Calculated properties

Sn₃TiS₄Te₄ in C2, Nb_Sn center (next to 2 S and 4 Te), substitution level 1/6 / HISS / DOS within ~0.4 eV of EF: 0.222 states/eV per atom
wurtzite MgSe in P6₃mc, Bi_Mg center, substitution level 1/24 / TASK / total spin magnetic moment of the cell: 0.981 Bohr magnetons / largest local magnetic moment (spin contribution): 0.445 Bohr magnetons
Al₃Co₃Si in R3̄m, Siᵢ× center, 28 atoms per supercell, pure elements as reference / rMS-RPBEl (remark: doubtful: it includes the strain energy of another functional's geometry) / E_form: -0.35 eV
BeRbCl₃(010) in Cmc2₁, film thickness 6.9 Å / HSE12s / IP: 7.76 eV